compound  space group  system  method  remark  result
HfPdCu(110) surface  I4mm  thickness t = 7.1 Å  BLYP  doubtful: it includes the strain energy of another functional's geometry  surface energy 1.30 J/m2
LaY2In6  P6/mmm  (10-10) surface, 7.4 Å film  MS-PBEl  doubtful  density of states within about 0.2 eV of the Fermi level 0.662 states/eV per atom
Cu₆HfZr₂As₆  P3̄1m  -  PET-OMAD-S (machine-learned potential)  -  volume 16.7 Å³/atom
YRuSi(010) surface  Pnma  thickness t = 8.6 Å  DFT-r2SCAN  -  surface energy 1.73 J/m2
InTaO₃(100) surface  C2/m  thickness t = 9.5 Å  DFT-HSE06  doubtful: it includes the strain energy of another functional's geometry  surface energy 0.85 J/m2
ordered AgInTe₀.₅Se₁.₅  C2  -  DFT-PBEsol  -  volume 28.7 Å³/atom
Zr5Pb3Te  P63/mcm  neutral Zr vacancy (8-fold site), 36-atom cell  DFT-r2SCAN  -  mean outward shift of the defect site's first shell of neighbours -0.084 Å; largest shift of a host atom 0.111 Å
TiSi₃C₄  Cm  -  DFT-PBEsol  -  lowest optical phonon at the zone centre (negative if imaginary) 196.5 cm⁻¹